Simulation summary

Formula, Space group, Case, Theory, Remark, Result
kesterite-type ZnCu2GeTe4, -, -, HSE06, doubtful, calculated widest gap near the Fermi level 0.597 eV
InSnTe (indium tin telluride), -, "substitutional Ga on the Sn site (Ga_Sn) in a sheet, 1 in every 8 substituted", MACE-MPA-0 (machine-learned potential), -, substitution energy 0.02 eV
monoclinic LiCdI3 (lithium cadmium iodide), No. 12, "nanosheet, 1-layer", HSE06+D3, -, calculated band gap 4.04 eV
cubic Co, No. 225, -, PBEsol, -, orbital moment of the most magnetic element 0.067 μB
La5GaAl2, I4/mcm, "neutral La vacancy (6-fold site), 32-atom cell", SOGGA, -, density of states within about 0.4 eV of the Fermi level 1.087 states/eV per atom
tetragonal FeCuSr2O3S, No. 129, "(100) face, 9.6 Å thick", HSE06, doubtful, electron affinity 2.62 eV
Nb2Co3Cu, Ama2, -, r²SCAN, -, formation energy -0.05 eV/atom
InYZn, P-62m, -, OFR2, doubtful: it includes the strain energy of another functional's geometry, formation energy -0.51 eV/atom